{"compound": "α-GeSe", "space_group": "Pnma", "system": "As on Se's site", "method": "r2SCAN+rVV10", "unpaired electrons (charge 0)": 1, "unpaired electrons (charge -1)": 0.0, "local moment on the As atom (charge 0, in its PAW sphere) [μB]": 0.13}
{"compound": "sinoite (Si2ON2)", "system": "Ta substituting for Si", "method": "DFT (r2SCAN)", "remark": "the spin is unsure", "unpaired electrons (charge +1)": 0.0, "unpaired electrons (charge 0)": 1, "unpaired electrons (charge -2)": 1, "unpaired electrons (charge -3)": 0.0, "unpaired electrons (charge -4)": 1}